| Compound | Symmetry | Case | Theory | Remark | CBM effective mass [m_e] |
|---|---|---|---|---|---|
| ZrNbNO3 | P21 | - | HISS | doubtful | 2.56 |
| tetragonal Tl$_2$CdGeS$_4$ | I$\bar{4}$2m | - | MGGAC | - | 0.41 |
| monoclinic CoSeBr | C2/m | sheet, N = 2 layers | r²SCAN+rVV10 | - | 0.47 |
| trigonal CaMg$_5$P$_4$ | P$\bar{3}$m1 | - | r²SCAN+D4 | - | 0.44 |
| rhombohedral Rb$_3$K$_2$CuP$_2$ | R$\bar{3}$m | - | HISS | - | 0.25 |
| cubic CoPTe | P2$_1$3 | - | mTASK | - | 2.62 |
| tetragonal Ca$_4$GeS$_5$ | I4 | - | TPSS | doubtful | 0.44 |
| monoclinic CoS$_2$Cl$_2$ | C2/m | - | TM | doubtful | 0.81 |
| α-MgCl$_2$ | - | sheet, 1L | r²SCAN+D3(BJ) | - | 0.41 |
| monoclinic W$_2$Mo$_3$S$_5$Se$_5$ | Cm | - | optB88-vdW | doubtful | 0.72 |
| tetragonal InAl$_2$P$_2$As | I$\bar{4}$m2 | - | r²SCAN+D4 | doubtful | 0.33 |
| rhombohedral CsRbScAgF$_6$ | R3 | - | GGA-PBEsol | - | 0.55 |